transition-state theory on optB88-vdW//r2SCAN+rVV10 run on TiN(111) terminated by a full O overlayer where the next N plane would sit, with one H per three O, reaction O-H* + Ru(EtCp)2 → O-Ru(EtCp)* + EtCpH (Ru(EtCp)2 = bis(ethylcyclopentadienyl)ruthenium) at a full inhibitor layer of 3-hexyne (bound by hexyne + H* → C6H11*; 3.1 per nm²), lateral cell area 1.62 nm², under 10 Pa of gas (remark: not checked against measurements; from a constrained structure, not a true saddle; the final products' energy is unknown; with estimated vibrations) finished: log10 of the net rate per site in s⁻¹, ignoring competing reactions (150 °C) = -53.4, log10 of the net rate per site in s⁻¹, ignoring competing reactions (250 °C) = -43.3, log10 of the net rate per site in s⁻¹, ignoring competing reactions (350 °C) = -36.5